{"formula": "Na2Au2Zn", "sg": "I4/mmm", "xc": "DFT-r2SCAN", "width of the hyperbolic range of photon energy [eV]": 1.54, "chroma C*": 26, "lightness L*": 70, "redness a*": 26, "yellowness b*": 2, "least plasma energy over polarisations [eV]": 4.84}
{"formula": "(001)-oriented Na2CaCrRe2B9P15 surface", "sg": "Cm", "case": "treated as non-magnetic", "xc": "DFT-r2SCAN", "surface energy [J/m2]": 0.88}
{"formula": "(3-1-21)-oriented Tl2W3Te7I6 surface", "sg": "P31m", "xc": "r2SCAN+rVV10", "remark": "perhaps lowered by a distortion", "surface energy [J/m2]": 0.18}
{"formula": "AgCu2AlGeS5", "sg": "Cc", "xc": "DFT-r2SCAN", "computed band gap [eV]": 1.06}
{"formula": "Dy2ZnTiO6", "sg": "Pm", "xc": "r2SCAN, static, by perturbation theory", "powder-averaged static d [pm/V]": 4.24, "largest static d for like polarisations [pm/V]": 6.67}
{"formula": "LiAg2Sb", "sg": "Pmmn", "xc": "DFT-r2SCAN", "spin polarisation of the current, negative for the minority spin [%]": 0.00, "lowest plasma frequency of any direction [eV]": 1.68, "highest plasma frequency of any direction [eV]": 1.97, "resistivity times mean free path [10⁻¹⁶ Ω m²]": 100.2, "resistivity times mean free path, along the best axis [10⁻¹⁶ Ω m²]": 86.0, "resistivity times mean free path, along the worst axis [10⁻¹⁶ Ω m²]": 117.1}
{"formula": "AgAlGe2P4", "sg": "I-42m", "case": "temperature: 300", "xc": "Boltzmann equation in PET-MAD, on a structure that the potential relaxed and DFT didn't", "mean lattice thermal conductivity at 300 K by the Boltzmann equation in a learned potential [W/(m K)]": 11.38, "lattice thermal conductivity in its best direction at 300 K by the Boltzmann equation in a learned potential [W/(m K)]": 12.21, "lattice thermal conductivity in its worst direction at 300 K by the Boltzmann equation in a learned potential [W/(m K)]": 9.72, "ratio of the best direction's lattice thermal conductivity to the worst's at 300 K by the Boltzmann equation in a learned potential": 1.26, "mean lattice thermal conductivity with one isotope of each element at 300 K by the Boltzmann equation in a learned potential [W/(m K)]": 11.65, "mean width of the phonons, as a share of their frequency, at 300 K by the Boltzmann equation in a learned potential [%]": 0.93}
{"formula": "AgCdInS3", "sg": "Cm", "xc": "perturbation theory (r2SCAN)", "electronic permittivity, as AMSET was given it": 6.4}
{"formula": "Be10O7N2", "sg": "P3m1", "xc": "DFT-r2SCAN", "shear modulus [GPa]": 169, "Young's modulus [GPa]": 404}
{"formula": "CaLa3Rh8", "sg": "R3m", "xc": "DFT-r2SCAN", "width of the hyperbolic range of photon energy [eV]": 0.00, "chroma C*": 8, "lightness L*": 81, "redness a*": 4, "yellowness b*": 7, "least plasma energy over polarisations [eV]": 3.56}
{"formula": "(001)-oriented In16O17 surface", "sg": "I-4m2", "xc": "DFT-r2SCAN", "surface energy [J/m2]": 0.72}
{"formula": "MoSi12As6", "sg": "R-3", "xc": "DFT-r2SCAN", "density [g/cm³]": 3.51, "energy above competing phases [meV/atom]": 284, "cohesive energy [eV/atom]": 4.02, "states at Fermi level [per eV per atom]": 0.24}
{"formula": "ordered Mg0.125Zn0.875O", "sg": "P3m1", "xc": "DFT-HSE06", "lattice thermal conductivity in its best direction at 300 K by the Boltzmann equation in HSE06 [W/(m K)]": 37.25}
{"formula": "SiC (carborundum)", "sg": "Pa-3", "xc": "r2SCANh", "computed least direct gap [eV]": 2.21, "density [g/cm³]": 3.36, "energy above competing phases [meV/atom]": 519, "measured": "SiC (3C, F-43m): smallest direct gap = 6.0 eV (298 K); SiC (phase not stated): density = 3.2 g/cm³ (fiber)"}
{"formula": "NiBeSi", "sg": "Pnma", "xc": "DFT-r2SCAN", "density [g/cm³]": 5.24, "energy above competing phases [meV/atom]": 114, "cohesive energy [eV/atom]": 4.66, "states at Fermi level [per eV per atom]": 0.24}
{"formula": "TlBa2O4", "sg": "I4/mmm", "xc": "DFT-r2SCAN", "remark": "the magnetic order is undecided", "net moment [μB/atom]": 0.11}
{"formula": "δ′-niobium(III) nitride", "sg": "P6_3/mmc", "case": "spin-orbit: if heavy", "xc": "phonons alone in r2SCAN, at 300 K", "phonon-limited resistivity at 300 K [μΩ cm]": 17.89, "mean free path of electrons at 300 K in r2SCAN, with any correction for spin-orbit coupling [nm]": 15.5, "measured": "NbN (fcc, Fm-3m): resistivity = 78 μΩ cm"}
{"formula": "Th3P4 (trithorium tetraphosphide)", "sg": "I-43d", "xc": "DFT-r2SCAN", "bulk modulus [GPa]": 111, "measured": "bulk modulus = 126 GPa"}
{"formula": "LiCaPdSb", "sg": "F-43m", "xc": "r2SCAN+rVV10", "density [g/cm³]": 6.01, "cohesive energy [eV/atom]": 3.61, "states at Fermi level [per eV per atom]": 0.007}
{"formula": "CuBe2AlO4", "sg": "P-3m1", "case": "temperature: 300", "xc": "r2SCAN+U", "lattice thermal conductivity along c at 300 K by the Boltzmann equation in r2SCAN+U [W/(m K)]": 55.22}
{"formula": "FeCoNi2", "sg": "F-43m", "xc": "DFT-r2SCAN", "volume [Å³/atom]": 11.0}
{"formula": "Ca2MgN2", "sg": "P2_1/c", "xc": "DFT-r2SCAN", "lattice thermal conductivity in its best direction at 300 K by the Boltzmann equation in r2SCAN [W/(m K)]": 8.59}
{"formula": "RhAsSe", "sg": "Pca21", "xc": "r2SCAN+rVV10", "density [g/cm³]": 8.10, "energy above competing phases [meV/atom]": -139, "cohesive energy [eV/atom]": 4.55, "measured": "RhAsSe (pyrite-type derivative): density = 8.16 g/cm³ (298 K, X-ray density)"}
{"formula": "NbC (niobium(IV) carbide)", "sg": "P6_3/mmc", "case": "(20-21) surface plane", "xc": "DFT-r2SCAN", "surface energy [J/m2]": 2.32, "measured": "NbC (Fm-3m): mean surface energy = 2.35 J/m²"}